MoSeTe, sheet
functional: RPBE
remark: doubtful
E_vac − E_CBM: 3.5 eV

In₂Au₂SeS₃ (C2, no. 5)
functional: r2SCAN meta-GGA
Debye temperature from elastic constants: 153.8 K

AlZnIr₄B₄ (C2/m, no. 12)
functional: DFT (PBEsol)
mean atomic volume: 11 Å³ per atom

phosphorus triiodide (R3̄, no. 148), -1.5% uniaxial strain along [1-100], other dimensions held
functional: HSE06 hybrid DFT
calculated E_g (direct): 2.879 eV

Ta3SiC4 (P-43m)
functional: PET-OMat-S (machine-learned potential)
mean atomic volume: 13 Å³ per atom

ZrAl₂SrO₆ (P4/mmm, no. 123), at 2 GPa
functional: r2SCAN meta-GGA
average electron effective mass: 0.64 mₑ

ZnNa₂O₂ (Ibam, no. 72)
functional: MACE-MPA-0 (machine-learned potential)
remark: without LO-TO splitting
ω_max(Γ): 480 1/cm

NbTaP₂ (P6̄m2, no. 187)
functional: DFT (PBE)
mean atomic volume: 16 Å³ per atom

Mo₂SSe₃, sheet
functional: DFT (PBE)
unit-cell parameter a: 3.284 Å
lattice parameter b: 5.684 Å
average nearest-neighbor distance: 2.476 Å
thickness between the outermost atoms: 3.391 Å

VNbO₄ (Cmmm, no. 65), +0.75% uniaxial strain along [001]
functional: r2SCAN meta-GGA
longest Nb bond length in the first coordination shell: 2.006 Å
average transverse strain: 0.457 %

AlTlPAs (P3m1, no. 156), on the lattice of InAlPAs
functional: DFT (PBEsol)
K_0: 72 GPa

L12 Pt3Mn (Pm-3m)
functional: DFT (PBE)
frequency of the lowest Γ-point optical mode (negative values denote imaginary frequencies): 116.2 1/cm

PtTaSe₄ (C2/m, no. 12), at 4 GPa
functional: PBE+D3(BJ)
average DOS within approximately ±0.2 eV of the Fermi level: 0.563 states/eV per atom

potassium hexafluorostannate (P3̄m1, no. 164)
functional: CHGNet 0.3.0 (machine-learned potential)
K_0: 20 GPa

NiFe₂ (P3̄m1, no. 164)
functional: WC
average DOS within approximately ±0.2 eV of the Fermi level: 0.996 states/eV per atom
average electron speed at the Fermi level: 2.945 10⁵ m/s
spin polarisation in the vicinity of the Fermi level: -52.40 %
highest spin moment of any atom: 2.527 μB

ZnMgO₂ (R3̄m, no. 166), +0.5% uniaxial strain along [11-20]
functional: MACE-MPA-0 (machine-learned potential)
remark: without LO-TO splitting
ω_max(Γ): 542 1/cm